First-principles data

aqueous cleavage of the In-O bond of In(OH)2(H2O)-OSn(OH)3 (a cluster model of an oxide of In, Ga, Zn or Sn, such as IGZO or ITO) by HF2⁻, microsolvated by 3 extra waters, 1 mol/L etchant, metal binds the entering ligand first / PBE0-D3(BJ)/SMD//B3LYP-D4 (remark: this method missed its lab check; rough, as its top isn't a saddle; the metal has fewer neighbors than in many solids, so may react far more easily than its film; the metal may hold too few waters; ωB97M-V's barriers on metals are below measured ones; forms with a further bridge, which can be much lower, were left out) / Gibbs energy barrier at 25 °C (largest rise from the reactants or any minimum reached first) 28.5 kJ/mol / log10 of the Eyring rate per bond in s⁻¹ (25 °C, 1 mol/L of etchant) 7.8